crystal & space group & system & functional & result \\
\hline
Ga$_{6}$La & P4/nbm & germanium at the gallium position (5-fold site), sublattice concentration 1/24 & DFT-LDA & N(E) within ~0.4 eV of E$_{F}$ 0.227 states/eV per atom \\
Ga$_{2}$PdY$_{3}$Mg$_{3}$ & P31m & neutral palladium-on-gallium antisite, 27 atoms per supercell & rMS-RPBEl & N(E) within ~0.4 eV of E$_{F}$ 0.741 states/eV per atom \\
Ir$_{2}$Mo$_{5}$Ti & P-4m2 & - & DFT (PBEsol) & N(E) within ~0.4 eV of E$_{F}$ 0.982 states/eV per atom \\
Mo$_{3}$Ta$_{2}$ & I4/mmm & vanadium at the molybdenum position (14-fold site), sublattice concentration 1/15 & DFT (PBEsol) & N(E) within ~0.4 eV of E$_{F}$ 0.611 states/eV per atom \\
Sn$_{3}$TaS$_{8}$ & C2/m & arsenic at the sulfur position (site 3 of 4), sublattice concentration 1/24 & HSE06+D3(BJ) & N(E) within ~0.4 eV of E$_{F}$ 0.122 states/eV per atom \\
CoRu$_{3}$Ca$_{2}$Ge$_{4}$ & P-4m2 & - & rev-vdW-DF2 & N(E) within ~0.4 eV of E$_{F}$ 0.578 states/eV per atom \\
NbZr$_{4}$C$_{5}$ & R-3m & nitrogen at the carbon position (site 1 of 3), dopant: N, 20% & HSE06 hybrid DFT & N(E) within ~0.4 eV of E$_{F}$ 0.206 states/eV per atom \\
Rh$_{11}$PtCr$_{4}$ & I4/mmm & - & DFT (PBEsol) & N(E) within ~0.4 eV of E$_{F}$ 0.970 states/eV per atom; spin polarization near E$_{F}$ 36.47 %; largest local magnetic moment (spin contribution) 1.791 μB \\
W$_{5}$V$_{8}$ & R-3m & - & v2-sregTM & N(E) within ~0.4 eV of E$_{F}$ 0.871 states/eV per atom \\
Rh$_{7}$Cr & Fm-3m & neutral oxygen interstitial defect, 32 atoms per supercell & DFT (PBEsol) & N(E) within ~0.4 eV of E$_{F}$ 1.176 states/eV per atom; spin polarization near E$_{F}$ 12.05 %; total spin moment m$_{s}$ of the cell 4.804 μB; largest local magnetic moment (spin contribution) 2.103 μB \\
TiNi2Si6 & P-3m1 & neutral Ni vacancy, 36-atom cell & r2SCAN meta-GGA & N(E) within ~0.4 eV of E$_{F}$ 0.356 states/eV per atom \\
Ag2CuSbTe4 & I-42m & Zn substituting for Cu, 1 in 5 & AM05 & N(E) within ~0.4 eV of E$_{F}$ 0.457 states/eV per atom \\
InZr$_{4}$Ge & P4/mcc & neutral indium-on-zirconium antisite, 24 atoms per supercell & DFT (PBEsol) & N(E) within ~0.4 eV of E$_{F}$ 0.800 states/eV per atom \\
Sn$_{2}$MnZr$_{3}$Hf$_{3}$ & P-62m & arsenic at the tin position, dopant: As, 25% & DFT (PBEsol) & N(E) within ~0.4 eV of E$_{F}$ 0.972 states/eV per atom \\
Ta$_{3}$CaBa$_{4}$O$_{12}$ & Im-3m & - & TM & N(E) within ~0.4 eV of E$_{F}$ 0.251 states/eV per atom \\
Zn$_{3}$Pd$_{2}$Sc$_{3}$ & P-62m & neutral palladium interstitial, 24 atoms per supercell & BEEF-vdW & N(E) within ~0.4 eV of E$_{F}$ 0.699 states/eV per atom \\